First-principles data

At the DFT-PBEsol level, site-exchange disorder in Al2Y (space group Fd-3m) (long-range order parameter 0.01, where 1 is ordered and 0 random) (remark: the lattice partly rebuilt itself on relaxing; a cell changed shape, which a film might not allow) shows a density of states at the Fermi level of 0.61 states/(eV atom) and an energy above the perfect crystal of 0.272 eV/atom.

According to RPBE//rev-vdW-DF2, cyclo[CCCHCHCH] adsorbed on Al-terminated RuAl(100) (remark: the same calculation in rev-vdW-DF2 missed its lab check) has a formation energy (against CH4(g) and H2(g)) of 6.84 eV.

At the ωB97M-V//ωB97X-D3(BJ) level, the gas-phase dissociative electron attachment e⁻ + GeCl3(NHMe) → GeCl3⁻ + NHMe (remark: not checked against measurements) shows a thermochemical threshold energy at 0 K of -0.59 eV.

At the a collision-limit estimate on r2SCAN-D4//PBE0-D3(BJ) with Lindemann falloff level, the gas-phase reaction Al(hfac)I2 → Al(hfac)I + I (hfac: hexafluoroacetylacetonate) (remark: not checked against measurements) shows a log10 of an upper bound on the rate constant in s⁻¹ (300 °C, in 100 Pa of N2) of -8.3.

At the DFT-PBEsol level, Si at the Rh(111)/TaN(0001) coincidence interface with Ta-terminated WC-type TaN (one solute atom per 1.00 nm², matched at 16:13 surface cells, rotated by 13.9°, TaN strained by 1.5% and 1.5%) (remark: not checked against measurements; an idealized interface, with no sites tried inside the TaN) shows a segregation energy from a substitutional site in bulk Rh (negative if bound) (most stable site) of -0.03 eV.

At the HSE06 on r2SCAN+rVV10 geometries level, a slab model of the monoclinic HfO2 (001) surface (P21/c, free-standing, 6 cation layers) (2×1 cell, bare) (remark: not checked against measurements; the k-mesh can miss a band edge) shows an electron affinity (from the bulk band edge, mean of both faces) of 2.84 eV.

At the r2SCAN + one-dimensional multiphonon theory with HSE06 coupling level, a silver interstitial defect (Ag_i) in GaN (net spin 1 μB at charge +2 and 0 μB at charge +1) (remark: one charge would lose its carrier to a band; such values missed their lab check badly, and real capture can be far faster) shows a direct multiphonon capture cross-section at 300 K (hole capture at charge +1) of 3.4e-21 cm².

At the ωB97M-V//ωB97X-D3(BJ) level, In(CH3)3 + SiCl2 → In(SiCl2CH3)(CH3)2 (insertion, gas phase) shows a reaction enthalpy at 298 K of -190.6 kJ/mol, a Gibbs energy of reaction at 100 °C and 1 bar of -129.7 kJ/mol, a Gibbs energy of reaction at 200 °C and 1 bar of -112.7 kJ/mol, a Gibbs energy of reaction at 300 °C and 1 bar of -95.8 kJ/mol and a Gibbs energy of reaction at 400 °C and 1 bar of -78.9 kJ/mol.

According to ωB97X-D3(BJ), the gas-phase transition state leading from RhCl(PF3)2 and SiH4 to the oxidative-addition product RhH(SiH3)Cl(PF3)2 (singlet path, step 2 of 2) has a Si-H distance (bond that the reaction breaks) of 2.50 Å, a Si-H Mayer bond order (bond that the reaction breaks) of 0.08, a Rh-Si distance (bond that the reaction forms) of 2.30 Å, a Rh-Si Mayer bond order (bond that the reaction forms) of 0.99, a Rh-H distance (bond that the reaction forms) of 1.57 Å and a Rh-H Mayer bond order (bond that the reaction forms) of 0.81.

At the DFT-PBEsol level, a tungsten interstitial defect (W_i) in Ni2Al3 (space group P-3m1) (remark: not checked against measurements) shows a formation energy relative to that of W's most stable site (extreme Ni-rich limit, where a native defect costs no energy) of 0.00 eV, a formation energy relative to that of W's most stable site (extreme Al-rich limit, where a native defect costs no energy) of 0.00 eV and a formation energy relative to that of W's most stable site (chemical potentials midway between their two extremes) of 0.00 eV.

At the HSE06 on r2SCAN geometries level, an O atom (bonded to 2 In and 1 Ga; to 3 In and 1 Ga without the defect; 2.10 Å from the defect) at interstitial H (charge -1; as a hydroxyl; nearest metals Ga at 2.4 Å, In at 2.5 Å, In at 2.8 Å, Ga at 2.9 Å and Ga at 3.0 Å) in indium gallium oxide (amorphous, 1 In per 2 Ga) (remark: such values missed their lab check; a learned potential made the glass; it may ionize in a larger cell; metals trap two of the electrons, and in HSE06 such forms are almost never as stable as charge +1) shows a quadrupole coupling C_Q of ¹⁷O of 2.60 MHz.

According to B3LYP-D4/C-PCM with no outer waters, aqueous [Cu(C4H5NO4)(H2O)]⁻ (T-shaped, singlet, ligand bound by 1 amine N and 1 carboxyl O; ligand, in any protonation state: L-aspartate) has a bond length from Cu to the ligand's amine N of 1.960 Å, a bond length from Cu to the ligand's carboxyl O of 2.202 Å and a bond length from Cu to water of 1.981 Å.

According to DFT-PBEsol, calcium and hafnium co-doped GaN, rocksalt phase, at 25% and 25% of the cation sites, respectively (stress-free, one quasi-random Ga24Ca12Hf12N48 cell) (remark: the same calculation in r2SCAN+rVV10 missed its lab check) has an energy relative to the wurtzite phase of 115.2 meV per formula unit.

At the r2SCAN ΔSCF level, C on Al's site next to F on O's site in α-Al2O3 (space group R-3c) (charge 0, atom: O with 1 C at 1.52 Å and 3 Al at 1.95 to 2.10 Å, 1.5 Å from the defect) (remark: such values missed their lab check) shows a core-level O 1s binding-energy shift (relative to the perfect crystal) of 0.81 eV, an initial-state part of the O 1s shift (relative to the perfect crystal) of 1.30 eV and a final-state (screening) part of the O 1s shift (relative to the perfect crystal) of -0.49 eV.

At the r2SCAN+rVV10 level, Pca2₁ ZrO2 with an uncompensated oxygen-vacancy concentration of 3.12% of the O sublattice ((111) film at -2% biaxial strain, Zr32O62 cell, single domain, axis 1 the long one and 3 along the polarization as counted from fluorite) (remark: not checked against measurements) shows an elastic constant C11 of 414 GPa, an elastic constant C22 of 380 GPa, an elastic constant C33 of 318 GPa, an elastic constant C23 of 120 GPa, an elastic constant C13 of 127 GPa and an elastic constant C12 of 179 GPa.

According to HSE06 on r2SCAN geometries, an O atom (neighbours Ga at 1.91 Å (which has 5 O), Ga at 2.02 Å (6 O), Ga at 2.33 Å (5 O); H at 0.996 Å; 1.0 Å from the defect) at interstitial H (charge 0; as a hydroxyl; nearest metals Ga at 2.1 Å, Ga at 2.5 Å, Ga at 2.6 Å, Ga at 3.0 Å and Ga at 3.0 Å) in am-Ga2O3 (remark: a learned potential made the glass; it may ionize in a larger cell; this form is never the stable one in HSE06) has a net s spin on the atom (in its PAW sphere) of 0.014 electrons and a net p spin on the atom (in its PAW sphere) of 0.054 electrons.

According to r2SCAN+rVV10, tetragonal ZrO2:Ti (P42/nmc, Ti at 12.5% of cations) (stress-free, one quasi-random Zr28Ti4O64 cell) (remark: not checked against measurements) has a shortest edge of the pseudocubic cell of 5.049 Å, a middle edge of the pseudocubic cell of 5.067 Å and a longest edge of the pseudocubic cell of 5.235 Å.

At the DFT (LDA) level, sphalerite-type Al0.75Sc0.25N with Ge occupying 18.8% of the cation sublattice and compensating vacancies occupying 6.25% of it (stress-free, one quasi-random Al24Sc12Ge9N48 cell) (remark: not checked against measurements) shows an energy relative to the wurtzite phase of 64.7 meV per formula unit.

According to B2GP-PLYP-D3(BJ)//ωB97X-D3(BJ), the gas-phase ion-pair formation e⁻ + Zn(OH)(dmap) → Zn(OH)⁻ + dmap⁺ (rearranged) + e⁻ (dmap: 1-dimethylamino-2-propoxo) (remark: not checked against measurements) has a thermochemical threshold energy at 0 K of 7.52 eV.

According to r2SCAN+rVV10, a C atom (bonded to 3 H and C) of intact adsorbed butanal on bare Ru(0001) (coverage 0.99 per nm²) has a bond length C-H of 1.09 Å, a bond length C-C of 1.52 Å and a height above the adsorbate-free surface's top heavy atom of 4.1 Å.

At the DFT-r2SCAN level, a platinum-on-germanium substitution (PtGe) in zincblende Ge0.5Si0.5 (space group F-43m) shows a Bader charge of the Pt atom (defect charge +1) of -1.70 e, a Bader charge of the Pt atom (defect charge 0) of -1.87 e, a Bader charge of the Pt atom (defect charge -1) of -2.03 e and a Bader charge of the Pt atom (defect charge -2) of -2.28 e.

At the LAK on r2SCAN geometries level, a Ga atom (bonded to 4 O at 1.82 to 1.91 Å) in a-InGaZnO4 model prepared by cooling at 3 K/ps (defect-free, quenched sample 1) (remark: such values missed their lab check; a learned potential made the glass) shows a quadrupole coupling C_Q of ⁷¹Ga of 22.6 MHz.

At the DFT-HSE06 level, the carbon-vacancy pair (CSi–VSi) in β-Si3N4 (space group P63/m) (charge 0, spin 1, about C1 symmetry, nucleus: N with 1 N at 1.37 Å and 2 Si at 1.84 to 1.85 Å, 3.12 Å from the atom with the most spin) (remark: the ground state is unsure) shows a principal ¹⁴N hyperfine value (smallest in size) of 5.77 MHz, a principal ¹⁴N hyperfine value (middle in size) of 6.17 MHz, a principal ¹⁴N hyperfine value (largest in size) of 44.3 MHz and a core-polarization part of the isotropic ¹⁴N hyperfine coupling of -12.6 MHz.

At the r2SCAN+rVV10 level, the N2H4 + bare rutile TiO2(110) system (coverage 0.87 per nm², intact) shows a net Bader charge on the adsorbate of 0.17 e and a vacuum level shift on adsorption of -1.20 eV.